{"formula": "pristine Ru(0001)", "case": "reaction Hf(NMe2)4 → C8H23HfN4* + H* (by C-H scission; Hf(NMe2)4 = tetrakis(dimethylamido)hafnium) at a full inhibitor layer of trimethylamine (bound by NMe3 → C3H8N* + ½ H2; 3.2 per nm²), simulation cell cross-section 1.57 nm²", "xc": "r2SCAN+rVV10", "q_Bader of the reacting Ru atom at the transition state [e]": 0.06, "q_Bader of the reacting C atom at the transition state [e]": 0.27, "q_Bader of the reacting H atom at the transition state [e]": -0.07}